## gaseous SbMe2(SMe)⁻, doublet, anion of: (methanethiolato)dimethylantimony
ωB97X-D3(BJ) results
distance from central Sb to ligand C: 2.163 Å
Sb–S interatomic distance: 2.850 Å
angle subtended at Sb by two C atoms: 93 °
C-Sb-S bond angle (min.): 81 °
widest C–Sb–S angle: 90 °

## gaseous SbMe2F
PBE0-D3(BJ) results
d(Sb-C), centre to ligand: 2.141 Å
d(Sb-F), centre to ligand: 1.931 Å
central Sb atomic charge from intrinsic atomic orbitals: 1.10 e
QTAIM atomic charge q(Sb) at the central atom: 1.43 e

## gaseous SbEt⁺, doublet, cation of: ethylantimony
ωB97X-D3(BJ) results
distance from central Sb to ligand C: 2.096 Å